Computed values

hexagonal molybdenum disulfide (0001) on top of AlGaAs2(112) [zincblende (110)] / r²SCAN+rVV10 with HSE06 band edges / valence offset (film less substrate): -0.230 eV / conduction offset (film less substrate): -0.534 eV
F-43m GaSb(100) on I4/mcm RbN3(001) / r²SCAN+rVV10 with HSE06 band edges / valence offset (film less substrate): 2.52 eV / conduction offset (film less substrate): -2.43 eV
lanthanum oxychloride (001) on top of bismuth oxyiodide (001) / r²SCAN+rVV10 with HSE06 band edges / valence offset (film less substrate): -0.619 eV / conduction offset (film less substrate): 2.97 eV
strontium oxide (100) on top of sodium nitrate (10-14) / r²SCAN+rVV10 with HSE06 band edges / valence offset (film less substrate): 3.17 eV / conduction offset (film less substrate): 2.82 eV
F-43m BP(111)B on R-3m YOF(0001) / r²SCAN+rVV10 with HSE06 band edges / valence offset (film less substrate): 0.939 eV / conduction offset (film less substrate): -3.77 eV
thulium oxyiodide (001) on top of Ba2ZrO4(001) / r²SCAN+rVV10 with HSE06 band edges (remark: 4f levels left out) / valence offset (film less substrate): -1.51 eV / conduction offset (film less substrate): -2.11 eV
calcium metaantimonate (10-11) on top of strontium metaantimonate (10-11) / r²SCAN+rVV10 with HSE06 band edges / valence offset (film less substrate): 0.0954 eV / conduction offset (film less substrate): 0.0443 eV
silicon(110) on top of holmium oxide (110) / r²SCAN+rVV10 with HSE06 band edges (remark: 4f levels left out) / valence offset (film less substrate): 3.51 eV / conduction offset (film less substrate): -0.908 eV
magnesium oxide (100) on top of indium monosulfide (010) / r²SCAN+rVV10 with HSE06 band edges / valence offset (film less substrate): 0.380 eV / conduction offset (film less substrate): 5.19 eV
beryllium selenide (110) on top of cubic gallium nitride (110) / r²SCAN+rVV10 with HSE06 band edges / valence offset (film less substrate): 0.454 eV / conduction offset (film less substrate): 0.786 eV
aluminum nitride (10-10) on top of Cu2CdSiS4(110) / r²SCAN+rVV10 with HSE06 band edges / valence offset (film less substrate): -1.82 eV / conduction offset (film less substrate): 1.46 eV
titanium dioxide (110) (P4_2/mnm) on top of Ba2ZrO4(110), fit 2 / r²SCAN+rVV10 with HSE06 band edges / valence offset (film less substrate): -0.144 eV / conduction offset (film less substrate): -1.38 eV
tetragonal germanium dioxide (100) on top of Sr2ZnN2(001) / r²SCAN+rVV10 with HSE06 band edges / valence offset (film less substrate): -3.96 eV / conduction offset (film less substrate): -1.84 eV
Fm-3m CaS(100) on Pnma Sb2S3(100) / r²SCAN+rVV10 with HSE06 band edges / valence offset (film less substrate): 0.267 eV / conduction offset (film less substrate): 1.88 eV
monoclinic hafnium oxide (111) on top of LaCuO2(01-12) / r²SCAN+rVV10 with HSE06 band edges / valence offset (film less substrate): -1.19 eV / conduction offset (film less substrate): 0.660 eV
Fm-3m KBr(100) on P-3m1 CaCd2Sb2(10-11) / r²SCAN+rVV10 with HSE06 band edges / valence offset (film less substrate): -3.84 eV / conduction offset (film less substrate): 1.10 eV